Calculated properties

| compound | case | method | remark | result |
|---|---|---|---|---|
| CoSi2-on-CoSi2(111) thermal ALD (Si termination, Co(iPr-dad)2 precursor, then SiH3Cl reactant) | doses: 10 Pa for 2 s then 100 Pa for 10 s, with 5 s purges, iPr-dad: 1,4-diisopropyl-1,4-diazabutadiene | a mean-field microkinetic model on r2SCAN+rVV10//rev-vdW-DF2 (worse than guessing on published processes) | this model missed its lab check; growth from the precursor alone may be false; the model has no sink for the precursor's carbon, so any that stays limits growth; no growth of CoSi2, with solid C favoured; that may be false, as this functional puts deposition too far uphill | net Co growth per cycle (100 °C) 0.00 atoms/nm²; net Si growth per cycle (100 °C) 0.00 atoms/nm²; net Co growth per cycle (200 °C) 0.00 atoms/nm²; net Si growth per cycle (200 °C) 0.00 atoms/nm² |
| bare RuAl (110) substrate | C atom (in C2H5Ga; bonded to 3 H and C) of reacted GaEt3 (split into C2H5Ga (on Al and Ru) and 2 × C2H5 (on Ru)), coverage = 1.00/nm2 | r2SCAN+rVV10 | other products may be lower | bond length C-H 1.09 Å; bond length C-C 1.53 Å; height above the adsorbate-free surface's top heavy atom 4.4 Å |